First-principles data

Compound, Space group, experiment, Theory, Unit-cell edge length a [Å], Cell parameter along the c axis [Å]
Zr2Ag, No. 139, a = 3.253 Å (C11b), DFT (PBEsol), 3.215, 11.90